First-principles data

When the point defect Nb_{Mo} in Mo₂C (dimolybdenum carbide) (Pbcn, No. 60) (Δμi ≤ 0 and vacancy E_f ≥ 0 as the only bounds on the rich limits, no limits from other compounds) is calculated with r²SCAN (remark: not checked against measurements), the solution energy (Mo-rich, Nb from bulk Nb) is -0.80 eV and the solution energy (C-rich, Nb from bulk Nb) is -1.05 eV.
We ran RPBE on r2SCAN geometries on the point defect Pd_{Si} in WSi₂ (tungsten disilicide) (I4/mmm, No. 139) (remark: not checked against measurements; may not be converged with the cell's size) and found that its solution energy (against bulk Pd and bulk Si) is 1.63 eV.
When Br at a vacancy trap on the Ti sublattice of TiAl₃ (titanium trialuminide) (I4/mmm, No. 139) (Br coordination: 3 Ti + 9 Al, one Al shifted from Al site to Ti site, includes vacancy creation, Br source: HBr (H₂ evolved), reference for removed Ti: pure element) is calculated with r2SCAN+rVV10 on rescaled r2SCAN geometries (remark: not checked against measurements), the solution energy (without zero-point energy) is 4.17 eV and the solution energy (with zero-point energy from r2SCAN) is 4.17 eV.
We ran optB86b-vdW on r2SCAN geometries on Ca on Ti's site in Ti5Si3 (P63/mcm) (the lowest of the inequivalent sites, rich limits set by the pure elements or spontaneous vacancies, ignoring other compounds) (remark: not checked against measurements) and found that its solution energy (Ti-rich, Ca from bulk Ca) is 1.81 eV and its solution energy (Si-rich, Ca from bulk Ca) is 0.57 eV.
When the point defect W_{Si} in TiSi (titanium monosilicide) (Pnma, No. 62) (Δμi ≤ 0 and vacancy E_f ≥ 0 as the only bounds on the rich limits, no limits from other compounds) is calculated with PBEsol on r2SCAN geometries (remark: not checked against measurements), the solution energy (Ti-rich, W from bulk W) is 1.69 eV and the solution energy (Si-rich, W from bulk W) is 3.40 eV.
We ran optB86b-vdW on r2SCAN geometries on the point defect Ag_{Nb} in NbAl₃ (niobium trialuminide) (I4/mmm, No. 139) (remark: not checked against measurements) and found that its solution energy (against bulk Ag and bulk Nb) is 2.38 eV.
We ran r2SCAN+rVV10 on rescaled r2SCAN geometries on Ar at a vacancy trap on the C sublattice of TaC (tantalum carbide) (Fm-3m, No. 225) (6 Ta and 12 C around Ar, counting the energy to form the vacancy, Ar dissolved from its own gas, removed C placed in a pure C reservoir) (remark: not checked against measurements) and found that its solution energy (without zero-point energy) is 9.66 eV and its solution energy (with zero-point energy from r2SCAN) is 9.71 eV.
When the point defect Y_{Al} in Ni₂Al₃ (P-3m1, No. 164) (lowest-energy inequivalent site) is calculated with RPBE on r2SCAN geometries (remark: not checked against measurements), the solution energy (against bulk Y and bulk Al) is 1.58 eV.
We ran r²SCAN on S at a vacancy trap on the N sublattice of Ti₂N (dititanium nitride) (P4₂/mnm, No. 136) (S coordinated by 6 Ti, vacancy formation energy included, S from H₂S releasing H₂, removed N referenced to elemental N) (remark: not checked against measurements) and found that its solution energy (without zero-point energy) is 2.63 eV and its solution energy (with zero-point energy) is 2.58 eV.
We ran RPBE on r2SCAN geometries on the point defect Alᵢ in NbB₂ (niobium diboride) (P6/mmm, No. 191) (remark: not checked against measurements; it pushes an atom of B off its site) and found that its solution energy (against bulk Al) is 7.78 eV.
When an extra Sc atom in fluorosilicate glass (SiOF) with 7% F (charge +3, Fermi level at mid-gap, mean over cells' lowest sites) is calculated with HSE06 on r2SCAN geometries (remark: not checked against measurements; the glass is a bond-switching model), the solution energy (against a free Sc atom) is -2.30 eV.
We ran PBEsol on r2SCAN geometries on the point defect Rh_{Ti} in Ti₂AlN (P6₃/mmc, No. 194) (remark: not checked against measurements) and found that its solution energy (against bulk Rh and bulk Ti) is 2.11 eV.